{"formula": "Hf2TiRh2NiAl3", "sg": "Amm2", "case": "neutral Al vacancy (4-fold site), 27-atom cell, from the pure elements", "xc": "SevenNet-l3i5 (machine-learned potential)", "E_form [eV]": 2.1}
{"formula": "monoclinic SnGe10Si", "sg": "#8", "case": "neutral Ge vacancy (site 5 of 10), 36 atoms per supercell", "xc": "r²SCAN", "remark": "doubtful: a label or description may not fit the structure that was computed", "average outward relaxation of the first-neighbor shell around the defect [Å]": -0.589, "greatest distance moved by any host atom [Å]": 2.091}
{"formula": "orthorhombic Ir5Mn", "sg": "#65", "case": "(010) slab, 11.4 Å thick film", "xc": "HSE", "remark": "doubtful", "work function φ [eV]": 5.3}
{"formula": "trigonal AlGa2P2As", "sg": "#156", "case": "neutral Al vacancy (next to 1 As and 3 P), 36 atoms per supercell", "xc": "GGA-PBEsol", "calculated max. energy gap near EF [eV]": 0.851, "calculated energy gap between occupied and unoccupied states [eV]": 0.000}
{"formula": "trigonal NiVSi", "sg": "#156", "case": "As dopant on a Si site (next to 4 Ni), 1 out of 12", "xc": "GGA-PBEsol", "energy of substitution [eV]": 0.6}
{"formula": "wurtz-stannite Cu2MgSiS4", "case": "Ta dopant on a Cu site, 1 out of 8", "xc": "r2SCAN+rVV10", "calculated max. energy gap near EF [eV]": 0.924, "calculated energy gap between occupied and unoccupied states [eV]": 0.261, "measured": "undoped Cu2MgSiS4 (orthorhombic, Pmn21): band gap 3.2 eV"}
{"formula": "orthorhombic Cu6Co3Ti2Zr", "sg": "#69", "xc": "EAM (force field)", "remark": "doubtful: it relaxed to a cell whose proportions differ from the given one's by over 8%", "highest Gamma-point phonon wavenumber of the calculated cell [cm⁻¹]": 312.6, "ΔH_mix relative to ZrCoCu2 (I4/mmm) and TiCoCu2 (I4/mmm) [meV atom⁻¹]": -6.042}
{"formula": "Po", "sg": "Pm-3m", "case": "(001) surface, 9.9 Å film", "xc": "HSE", "remark": "doubtful: it includes the strain energy of another functional's geometry", "surface energy σ [J/m^2]": 0.1}